Calculated properties

compound  space group  case  theory  remark  result
4H-SiC  P63mc  Ga on Si's site next to Mg on Si's site, 4H polytype, charge 0, Cs symmetry, local vibrational mode: the 2nd highest of 3, mostly of atoms other than the defect's Mg, in a phonon gap  RPBE at r²SCAN's lattice  its lab check passed, but had no case like this  harmonic vibrational wavenumber 646 1/cm
amorphous Si3N4 surface terminated with 4.3 NH2 and 4.3 NH per nm²  -  etch step (*N)2(*NH)SiF + HF(g) + NH3(g) → (*N)2SiF2 + *NH2 + NH3(g) (HF breaking the Si-N back bond (to *NH), with NH3 as the proton's relay), at the Si that starts bonded to F at 1.61, N at 1.70, N at 1.78 and N at 1.82 Å, whose 1.70 Å bond breaks, 1.16 nm² cell  HSE06-D3(BJ)//r²SCAN+rVV10  one patch of a glass that a learned potential made; one site of one small amorphous model; the surface is metastable, as it has a lower form  calculated band gap of the thin slab before the reaction step, including surface states 4.55 eV; HOMO level of the slab before the etch step (E_vac = 0) -5.40 eV; LUMO level of the slab before the etch step (E_vac = 0) -0.85 eV
a single Zn adatom at a B step (with a triangular microfacet) of Pd(111)  -  -  transition-state theory on r²SCAN+rVV10 with PBEsol's prefactor  this method missed its lab check on barriers; the slab's magnetism may be an artefact; the prefactor is assumed, and may be tenfold off  single-path rate of adatom descent at the step via atomic exchange at 25 °C 7.3e+07 s⁻¹; single-path rate of adatom descent at the step via atomic exchange at 100 °C 5.8e+08 s⁻¹; single-path rate of adatom descent at the step via atomic exchange at 250 °C 6.2e+09 s⁻¹; single-path rate of adatom descent at the step via atomic exchange at 400 °C 2.3e+10 s⁻¹
an extra Y atom in amorphous Si2N2O  -  charge +3, Fermi level at mid-gap, mean over cells' lowest sites  DD-PBE0 on r²SCAN geometries  not checked against measurements; a learned potential made the glass; the guest binds to a flaw of the glass in some cells  solution energy relative to an isolated Y atom -4.35 eV